1. P2S3 (#12): an optimally tuned hybrid (PBE-based) calculated smallest vertical gap minus fundamental gap at the optimally tuned hybrid level 0.54 eV, optimally tuned αSR 20.4 %, spread of the Wannier function used for tuning 2.50 Å²
2. VLiRb2S4 (#70): an optimally tuned hybrid (PBE-based, with a spin-orbit correction) calculated smallest vertical gap minus fundamental gap at the optimally tuned hybrid level 0.00 eV
3. eulytine (Bi4Si3O12): an optimally tuned hybrid (PBE-based, with a spin-orbit correction) calculated smallest vertical gap minus fundamental gap at the optimally tuned hybrid level 0.07 eV
4. Li2SbS3 (#2): an optimally tuned hybrid (PBE-based, with a spin-orbit correction) calculated smallest vertical gap minus fundamental gap at the optimally tuned hybrid level 0.05 eV
5. Pb3Zr2TiO9 (P3m1): an optimally tuned hybrid (PBE-based, with a spin-orbit correction) calculated smallest vertical gap minus fundamental gap at the optimally tuned hybrid level 0.00 eV
6. TiZrPb2O6 (#99): an optimally tuned hybrid (PBE-based, with a spin-orbit correction) calculated smallest vertical gap minus fundamental gap at the optimally tuned hybrid level 0.45 eV
7. chalcopyrite MgGeP2: an optimally tuned hybrid (PBE-based, with a spin-orbit correction) calculated smallest vertical gap minus fundamental gap at the optimally tuned hybrid level 0.00 eV
8. BaLa3MgAlO8 (Amm2): an optimally tuned hybrid (PBE-based, with a spin-orbit correction) calculated smallest vertical gap minus fundamental gap at the optimally tuned hybrid level 0.06 eV